DFT results

| Crystal | System | Functional | Remark | Result |
|---|---|---|---|---|
| (10-10) surface of AlN with one NH2 group bonded to each outermost aluminum and one hydrogen atom to each outermost nitrogen | band of the rock of CH2 bonded to C and N (mixed with the rock of CH3 bonded to C; rock of CH3 bonded to N; the higher in wavenumber of 2 such; one mode per cell) at the reacting site after the step N-H* + Hf(NEtMe)4 → N-Hf(NEtMe)3* + HNEtMe, supercell cross-section 0.9 nm² | PBEsol | not checked against measurements; the product may have lower forms; rough, from few k-points | IR intensity per cell summed over both in-plane directions 12 km/mol |
| (0001) face of beta-Si3N4 carrying 6.0 NH2 sites and 6.0 NH sites per nm² | band of the bend of CH bonded to two C and Hf (mixed with the C-C stretch of CH bonded to two C and Hf; the 3rd highest in wavenumber of 5 such; 2 modes per cell) at the reacting site after the step N-H* + HfCp(NMe2)3 → N-Hf(C5H5)(NMe2)2* + HNMe2, supercell cross-section 1.5 nm² | rev-vdW-DF2 | not checked against measurements; the product may have lower forms | surface-normal component of the infrared intensity per cell 10 km/mol |
| H-terminated Si(110) (apart from the reaction site) | band of the antisymmetric Si-H stretch of SiH3 bonded to Si (one mode per cell) at the reacting site after the step Si2H6(g) → Si2H5* + H* (at two bonded surface atoms (bare Si and bare Si)), supercell cross-section 1.3 nm² | rev-vdW-DF2 | not checked against measurements; the product may have lower forms | surface-normal component of the infrared intensity per cell 1.8 km/mol |
| hydroxylated α-Al2O3(0001) slab bearing 15.3 bridging OH per square nanometer of surface | band of the Si-O stretch of O bonded to two Al and Si (mixed with the skeletal bend at Si bonded to two C, N and O; one mode per cell) at the reacting site after the step O-H* + SiMe2(NMe2)2 → O-SiMe2(NMe2)* + HNMe2, supercell cross-section 1.4 nm² | rev-vdW-DF2 | not checked against measurements; the product may have lower forms | surface-normal component of the infrared intensity per cell 160 km/mol |
| bare Cu(111) | band of the skeletal bend at CH bonded to two C (mixed with the skeletal bend at CH bonded to two C and Cu; skeletal bend at C bonded to two C and N; the highest in wavenumber of 5 such; one mode per cell) at the reacting site after the step aniline → NHPh* + H* (aniline dissociates at a bond to H), 0.9 nm² cell | PBEsol | not checked against measurements; the product may have lower forms | surface-normal component of the infrared intensity per cell 0.1 km/mol |
| OH-terminated α-cristobalite SiO2(101) with 4.9 single Si-OH groups per nm² | band of the Si-O stretch of OH bonded to Si (mixed with the motion of the slab's own bonds; the higher in wavenumber of 2 such; one mode per cell) at the reacting site after the step O-SiH3* + H2O → O-SiH2(OH)* + H2 (earlier: SiH3(NiPr2) binds at O-H and loses NiPr2 as HNiPr2), supercell cross-section 1.6 nm² | PBEsol | not checked against measurements; the product may have lower forms; rough, from few k-points | IR intensity per cell summed over both in-plane directions 82 km/mol |
| otherwise H-covered Ge(110) | band of the symmetric Ge-H stretch of GeH3 bonded to Ge (one mode per cell) at the reacting site after the step GeH4(g) → GeH3* + H* (at two bonded surface atoms (bare Ge and bare Ge)), 1.4 nm² cell | r²SCAN+rVV10 | not checked against measurements; this method's intensities are noisy on Si and Ge, and weak ones by twofold or more; the product may have lower forms | surface-normal component of the infrared intensity per cell 44 km/mol |
| H-passivated Si0.5Ge0.5(100)-2×1 surface with one H atom per dimer atom | band of the umbrella of CH3 bonded to Si (3 modes per cell) at the reacting site after the step Si-H* + SiMe3(NMe2) → Si-SiMe3* + HNMe2, supercell cross-section 1.2 nm² | PBEsol | not checked against measurements; one random arrangement of the alloy; the product may have lower forms; rough, from few k-points | IR intensity per cell summed over both in-plane directions 52 km/mol |
| clean Si0.25Ge0.75(001)-2×1 | band of the bend of SiH bonded to two Ge and Si (2 modes per cell) at the reacting site after the step SiH2Cl2(g) → SiHCl2* + H* (at the two atoms of one dimer (bare Si and bare Si)), supercell cross-section 2.5 nm² | rev-vdW-DF2 | not checked against measurements; the product may have lower forms | surface-normal component of the infrared intensity per cell 0.8 km/mol |
| clean Ru(0001) surface | band of the antisymmetric Ru-S stretch of S bonded to C and three Ru (one mode per cell) at the reacting site after the step EtSH → SEt* + H* (EtSH dissociates at a bond to H), supercell cross-section 1.0 nm² | rev-vdW-DF2 | not checked against measurements; the product may have lower forms | surface-normal component of the infrared intensity per cell 0.0 km/mol |